Simulation summary

## zincblende GaAs, cadmium substituting for gallium, charge -1, atom: As with 3 Ga at 2.41 Å and 1 Cd at 2.58 Å, 2.6 Å from the defect
r²SCAN ΔSCF results
remark: such values missed their lab check; one k-point can split like atoms by about 0.3 eV
EB(As 3d) − EB(As 3d, perfect crystal): -0.60 eV
initial-state As 3d binding-energy shift with respect to the pristine crystal: -0.62 eV
screening contribution to the As 3d binding-energy shift with respect to the pristine crystal: 0.02 eV

## ordered Hf₀.₅Zr₀.₅O₂ (#7), iron substituting for hafnium, spin state with total moment 5 μB for defect charge -1 and 4 μB for defect charge -2
DFT-r2SCAN results
remark: the host also self-traps holes; such values missed their lab check
free-to-bound emission linewidth at 0 K (hole capture in charge state -2): 0.51 eV

## (221)[1-10] Σ9 symmetric tilt grain boundary in fcc Au, pulled along its normal at 0 K with the lateral lattice held, 76-site bicrystal 5.8 Å across at its narrowest with boundaries 13 Å apart, 450 eV cutoff, strain counted from the clean bicrystal's length
DFT-r2SCAN results
length of the most elongated Au–Au bond at 0% strain: 3.01 Å
maximum void radius (center to nearest nucleus) at 0% strain: 2.2 Å
maximum void radius (center to nearest nucleus) at 18% strain: 2.7 Å
largest lateral slip between neighbouring atoms at 18% strain: 1.7 Å

## W(NtBu)2(NMe2)2 adsorbed on Ge(100)-(2×1), with one OH and one H on each dimer, and every OH on the same side of the row, coverage 0.39 × 10¹⁴ cm⁻², molecular state
r²SCAN+rVV10 results
min. d(H···N), H-bond with surface O-H as the donor: 1.85 Å
maximum change in W–N bond length upon adsorption: 0.038 Å
maximum change in C–N bond length upon adsorption: 0.013 Å